Formula & Symmetry & Case & Theory & Remark & Surface energy [J/m2] \\
\hline
W2RuPt & I4/mmm & (100) surface, 3.9 Å film & PET-OMat-S (machine-learned potential) & - & 2.92 \\
GaAl$_{2}$P$_{2}$Sb(100) & I$\bar{4}$m2 & thickness t = 6.0 Å & WC & doubtful: it includes the strain energy of another functional's geometry & 0.80 \\